We ran r²SCAN on the (11-20) surface plane of indium aluminum antimonide (In3Al2Sb5) [No. 160] (4.5 Å film) and found that its surface energy per unit area is 0.41 J/m2. When intermetallic Mn2Fe (001) [No. 15] (7.8 Å film) is calculated with MACE-MPA-0 (machine-learned potential), the surface energy per unit area is 2.71 J/m2. When Ni2In3Bi [Fmm2] is calculated with GGA-PBEsol, the electronic density of states near the Fermi level (within about 0.4 eV) is 0.488 states/eV per atom. When a neutral lead-site vacancy (V_Pb) (site 1 of 3) in Pb3SnSSe3 [No. 25] (32-atom cell, from the pure elements) is calculated with DFT-LDA (remark: doubtful), the formation enthalpy is 1.58 eV. We ran HSE on neutral copper in an interstitial position (Cu_i) in Ba3Sr3As4P2 [No. 189] (36-atom cell, from the pure elements) (remark: doubtful: it includes the strain energy of another functional's geometry) and found that its formation enthalpy is 1.75 eV. When intermetallic MgIrRhAl (110) [No. 216] (4.3 Å film) is calculated with HSE, the electronic density of states near the Fermi level (within about 0.2 eV) is 0.468 states/eV per atom. When sulfur-site chlorine (Cl_S) (site 4 of 4) in W3MoS4Se2Te2 [No. 156] (1 in 16) is calculated with SevenNet-0+D3(BJ) (machine-learned potential), the substitutional energy is 0.64 eV. We ran rVV10 on TiPtS3Se [No. 8] and found that its bulk modulus B is 43 GPa. When AgAuN2O6 [No. 3] is calculated with MACE-MPA-0+D3(BJ) (machine-learned potential), the enthalpy of formation is -0.29 eV/atom. When strontium palladium silicide (SrPd3Si) [No. 129] is calculated with r²SCAN, the unit-cell parameter a is 5.992 Å and the lattice constant c is 5.272 Å. We ran r²SCAN on indium aluminum antimonide (In4Al3Sb7) [No. 8] and found that its unit-cell parameter a is 7.823 Å, its b-axis length is 4.517 Å and its lattice constant c is 25.99 Å. When the (11-20) surface plane of indium oxide (In2O3) [No. 148] (5.5 Å film) is calculated with r2SCAN+D3(BJ)-ATM, the electron affinity (EA) is 5.18 eV. Experiment gives In2O3 (Ia-3) an electron affinity of 4.5 eV. When intermetallic ScIr2Ga4 (0001) [No. 166] (13.8 Å film) is calculated with TASK, the electron work function is 4.04 eV. We ran r²SCAN on intermetallic Ni7Cu2 (11-20) [No. 162] (6.4 Å film) and found that its net magnetization is 0.55 μB/atom. We ran HISS on Ga2Al2N3P (11-20) [No. 160] (8.2 Å film) and found that its ionization energy is 5.16 eV. We ran GGA-PBEsol on oxygen-site sulfur (S_O) in SrHOBr [No. 12] (1 in 8) and found that its substitutional energy is 3.06 eV.